First-principles data

diamond cubic elemental silicon, C_Si-H_i pair, charge 0, spin 1/2, about C3v symmetry, nucleus: Si with 4 Si at 2.31 to 2.35 Å, 2.31 Å from the atom with the most spin, mean of 3 alike by PBEsol on HSE06 geometries → spin-up minus spin-down electron count in the atom's Voronoi cell 0.021 electrons
4H-carborundum (P63mc), F_C-V_C pair, 4H polytype, charge 0, spin 1/2, on the quasi-cubic site of C and the quasi-cubic site of C, about C1 symmetry, nucleus: Si with 4 C at 1.87 to 1.89 Å, 2.9 Å from the atom with the most spin by PBEsol on HSE06 geometries → spin-up minus spin-down electron count in the atom's Voronoi cell 0.025 electrons